1. Ru(0001) with 1 ML of H in fcc sites, O atom (in HO2; bonded to H and O, and to Ru of the surface) of reacted O2 (turned into HO2 (with H from the slab, on Ru)), surface coverage 0.99 nm⁻²: RPBE ΔSCF on r²SCAN+rVV10 geometries (remark: other products may be lower) core-level O 1s binding energy (from the Fermi level, calibrated to one measured line) 532.17 eV
2. amorphous In-Zn-O with In:Zn = 1:2, In atom (bonded to 6 O at 2.09 to 2.49 Å), defect-free, melt-quenched sample 2: r2SCAN (remark: such values missed their lab check, which had only other elements; a learned potential made the glass; the sign means little, as η is near 1) quadrupole coupling C_Q of ¹¹⁵In -153 MHz, field-gradient asymmetry η 0.90
3. Ti interstitial inside the layer of free-standing monolayer 2H-MoS<sub>2</sub>: HSE06 most stable charge with Fermi level in mid gap 0.00 e, highest stable charge 1 e, lowest stable charge -1 e
4. HfSi<sub>2</sub> (Cmcm), 0.2 atomic percent excess silicon: PBEsol + dilute-defect thermodynamics (remark: the same calculation in r2SCAN missed its lab check on diffusion in compounds) effective activation energy at 300 °C of diffusion by the Si vacancy, formation plus migration (along a) 2.54 eV, effective activation energy at 300 °C of diffusion by the Hf antisite-vacancy pair, formation plus migration (along a) 7.11 eV, effective activation energy at 300 °C of diffusion by the Si interstitial, formation plus migration (along a) 3.89 eV
5. elementary step Si<sub>3</sub>H<sub>8</sub>* → SiH<sub>3</sub>SiHSiH<sub>3</sub>* + H* on the Si-terminated (011) surface of MnP-type RhSi (axes b < a < c): harmonic transition-state theory on RPBE//rev-vdW-DF2 (remark: it probably has a faster way to split) log10 of the reaction probability per collision from the gas (300 °C) -10.2
6. elementary step H* + Ti(CH<sub>3</sub>CH(CH<sub>2</sub>)CH<sub>3</sub>)Br<sub>3</sub>* → CH<sub>3</sub>CH(CH<sub>3</sub>)CH<sub>3</sub>* + TiBr<sub>3</sub>* on Al<sub>3</sub>Ti(110) (Al termination): RPBE//rev-vdW-DF2 activation barrier from the separately adsorbed reactants 0.48 eV
7. Pca2₁ ZrO<sub>2</sub>, in-plane cell vectors of the polar phase's (111) plane scaled by -3% biaxial strain, own orientation of lowest energy: HSE06 on r²SCAN+rVV10 geometries (remark: not checked against measurements) highest filled level relative to the polar Pca21 film's (aligned at the anions) 0.00 eV, lowest empty level relative to the polar Pca21 film's (aligned at the anions) 0.01 eV
8. gas-phase reaction cyclo[CH(SiI3)CHCHCHCH] → cyclo[C(SiI2)CHCHCHCH] + HI: CCSD(T)//PBE0-D3(BJ) (remark: the same calculation in ωB97M-V missed its lab check on main-group barriers) activation enthalpy at 298 K (one step) 272.6 kJ/mol